According to r2SCAN+U, Cu2 O11 Ta3 Ti1 (Cc) has a volume of 12.1 Å^3/atom.

According to r²SCAN, Mo10 Pb1 Re2 S12 Se4 Th1 (P-1) has a crystallographic density Dx of 7.12 g/cm^3, an E_hull (compound itself excluded from the hull) of 30 meV atom⁻¹ and a cohesion energy of 5.07 eV per atom.

At the r²SCAN level, Ga2GeO5 (C2/m) shows a crystallographic density Dx of 5.24 g/cm^3 and a cohesion energy of 4.93 eV per atom. In experiments on Ga2GeO5 (Pnnm), the density is 4.98 g/cm³.

According to HSE06, F13 H8 K6 Mg7 Na1 (Pmm2) (carriers: holes) has a smallest eigenvalue of the HSE06 hole effective mass tensor of 0.78 m₀, an assured hole density-of-states effective mass (HSE06) of 1.13 m₀, a valence band complexity factor Nv*K* from HSE06 of 0.9, an assured hole complexity factor calculated with the HSE06 hybrid functional of 0.9 and a minimum same-k energy spacing between the topmost valence band and the next near the valence band maximum in HSE06 of 1.86 eV.

At the r2SCAN, from the Fermi surface level, β-molybdenum digermanide shows a direction-averaged plasma frequency of 2.21 eV.

At the r²SCAN level, Ge1 Ta2 V3 (R-3m) shows a bulk modulus K of 204 GPa.

According to r2SCAN+rVV10, the (01-18) surface of NaAgIn2Se4 (R-3m) has a surface formation energy of 0.42 J/m2.

At the r²SCAN level, the (001) face of As1 Ge1 Li1 Mg1 Mn2 (P4mm) shows a surface formation energy of 0.73 J/m2.